DFT results

tetragonal Pt4Cu2InGa (I4/mmm)
functional: r²SCAN
near-Fermi-level density of states (DOS, window half-width ≈ 0.2 eV): 0.228 states/eV per atom

cubic Cs2KIrO6 (Fm-3m)
functional: PBEsol
a: 8.934 Å
D_calc: 5.525 g/cm³
mean NN distance: 2.195 Å